First-principles data

hexagonal CsNiBr3 (cesium nickel tribromide) (P6_3/mmc), (11-20) facet, 14.8 Å thick
functional: HSE
nearest-neighbor distance averaged over all atoms: 2.775 angstrom
geometric slab thickness excluding atomic radii: 14.75 angstrom
minimum interatomic distance: 2.503 angstrom

YSc2Te4 (C2/m), (001) surface, 19.2 Å film
functional: r²SCAN
nearest-neighbor distance averaged over all atoms: 2.869 angstrom
geometric slab thickness excluding atomic radii: 18.93 angstrom
minimum interatomic distance: 2.653 angstrom

(1 0 0)-oriented monoclinic AuIrTi surface (C2/m), 13.1 Å thick
functional: r²SCAN
nearest-neighbor distance averaged over all atoms: 2.647 angstrom
geometric slab thickness excluding atomic radii: 11.86 angstrom
minimum interatomic distance: 2.553 angstrom

(11-20)-oriented trigonal ScYRb2S4 surface (P-3m1), 3.9 Å thick
functional: HSE
nearest-neighbor distance averaged over all atoms: 2.716 angstrom
geometric slab thickness excluding atomic radii: 2.652 angstrom
minimum interatomic distance: 2.456 angstrom

(0 1 0)-oriented alpha-osmium tetraphosphide surface (P2_1/c), 4.7 Å thick
functional: HSE
nearest-neighbor distance averaged over all atoms: 2.218 angstrom
geometric slab thickness excluding atomic radii: 4.170 angstrom
minimum interatomic distance: 2.204 angstrom

(1 0 0)-oriented monoclinic SnSeTe surface (C2/m), 5.8 Å thick
functional: GGA-PBEsol
nearest-neighbor distance averaged over all atoms: 2.816 angstrom
geometric slab thickness excluding atomic radii: 3.485 angstrom
minimum interatomic distance: 2.744 angstrom

rhombohedral CaPS3 (R-3), isolated sheet, number of layers: 4
functional: HSE06+D3
nearest-neighbor distance averaged over all atoms: 2.184 angstrom
vertical height h between the lowest and highest atoms: 23.29 angstrom
mean interlayer spacing ⟨d⟩: 6.652 angstrom

(1 1 0)-oriented tetragonal CuTa surface (P4/nmm), 7.9 Å thick
functional: r²SCAN
nearest-neighbor distance averaged over all atoms: 2.571 angstrom
geometric slab thickness excluding atomic radii: 5.849 angstrom
minimum interatomic distance: 2.437 angstrom

(1 1 0)-oriented tetragonal MoW2Ta3 surface (P4/mmm), 6.8 Å thick
functional: r²SCAN
nearest-neighbor distance averaged over all atoms: 2.761 angstrom
geometric slab thickness excluding atomic radii: 4.530 angstrom
minimum interatomic distance: 2.754 angstrom

(10-10)-oriented rhombohedral Au4MgCa2Sr surface (R-3m), 5.7 Å thick
functional: r²SCAN
nearest-neighbor distance averaged over all atoms: 2.890 angstrom
geometric slab thickness excluding atomic radii: 5.599 angstrom
minimum interatomic distance: 2.687 angstrom

(0 0 1)-oriented orthorhombic Pb4S3Se surface (Pmmn), 16.8 Å thick
functional: HSE
nearest-neighbor distance averaged over all atoms: 2.802 angstrom
geometric slab thickness excluding atomic radii: 14.92 angstrom
minimum interatomic distance: 2.756 angstrom

monoclinic Ba2SiO4 (barium orthosilicate) (P2_1/m), (0 1 0) facet, 11.4 Å thick
functional: HSE
nearest-neighbor distance averaged over all atoms: 1.911 angstrom
geometric slab thickness excluding atomic radii: 10.68 angstrom
minimum interatomic distance: 1.617 angstrom